Computed values

NaBe2(BO3)F2 (C2), migration of the sodium vacancy, ion charge: 1, path: the easiest
functional: r2SCAN on a learned potential's paths
diffusion energy barrier: 0.71 eV